First-principles data

LAK + Landauer transport gives the asymmetric 21.8° grain boundary (1 -5 3)/(1 -17 5) (Σ21) in fcc Ir (remark: the same calculation in r2SCAN missed its lab check) a specific resistance (resistance × area) of 0.509 fΩ m², a ⟨R⟩ for electrons impinging from the (1 -5 3) grain of 50.4 %, a ⟨R⟩ for electrons impinging from the (1 -17 5) grain of 50.5 % and a Landauer conductance per unit cross-sectional area of 0.9916 ×10¹⁵ S/m².